Simulation summary

HISS run on NiIn6Bi2(10-10) surface in P-62m, No. 189, 6.9 Å thick finished: work function = 4.34 eV